Computed values

Task: estimate the AM05 result for Sc-site Mn (Mn$_{\mathrm{Sc}}$) in ScTe (P6$_3$/mmc) (1 in every 16 substituted) (remark: doubtful: it includes the strain energy of another functional's geometry).
Answer: energy of substitution 2.47 eV

Task: estimate the LDA result for Sc$_4$Te$_4$Se(110) surface (C2/m) (t$_{film}$ = 3.8 Å).
Answer: electron work function 4.36 eV

Q: What does GGA-PBEsol give for a (110)-oriented film of MgZr$_2$Pt (thickness of about 12 Å, with substitution of the outermost Mg by In)?
A: The average nearest-neighbor distance is 2.824 angstrom, the vertical height h between the lowest and highest atoms is 9.585 angstrom and the distance from a substituted site to the nearest host atom in the film is 2.867 angstrom.

Task: estimate the GGA-PBEsol result for BiO$_2$(001) surface (C2/c) (t$_{film}$ = 14.6 Å).
Answer: surface energy 1.11 J/m^2

Q: What does r²SCAN give for a neutral Ir-on-Mo antisite (Ir$_{\mathrm{Mo}}$) (next to 3 Ir, 10 Mo and 1 Pt) in Mo$_{12}$Ir$_2$PtAl (Pmm2) (vs. pure elements, 32 atoms/cell)?
A: The formation energy E$_f$ is -0.17 eV.

Task: estimate the GGA-PBEsol result for a neutral F interstitial in SnSi7 (P21/m) (32-atom cell).
Answer: near-Fermi-level density of states (DOS, window half-width ≈ 0.4 eV) 0.088 states/eV per atom

Q: What does LDA give for ZrNiGe(001) surface (Pnma) (t$_{film}$ = 3.6 Å)?
A: The theoretical band gap E$_g$ is 0.00 eV.

Task: estimate the r²SCAN result for Ge-site Ir (Ir$_{\mathrm{Ge}}$) in rutile GeO$_2$ (1 in every 8 substituted).
Answer: a-axis lattice constant 4.425 angstrom, lattice constant c 2.914 angstrom, average distance from the dopant site to its 6 nearest neighbors 1.971 angstrom and relative change in volume per atom 2.158 %

Q: What does GGA-PBEsol give for Nb$_4$InB$_2$P(11$\bar{2}$0) surface (P$\bar{6}$m2) (t$_{film}$ = 6.5 Å)?
A: The theoretical band gap E$_g$ is 0.00 eV.

Q: What does GGA-PBEsol give for La$_2$AgSi (P2$_1$/m) (remark: without LO-TO splitting)?
A: The ω$_{max}$(Γ) is 239 cm^-1.

Q: What does MS-PBEl give for a neutral Al self-interstitial (Al$_{\mathrm{i}}$) in ordered In$_{0.625}$Al$_{0.375}$Sb (Cm) (48-site supercell)?
A: The theoretical gap between the highest occupied and lowest unoccupied levels is 0.000 eV.

Task: estimate the r²SCAN result for Sr$_5$SnS$_6$ (C2/m) (remark: doubtful).
Answer: hole effective mass m$_h$* harmonically averaged over directions 1.941 m_e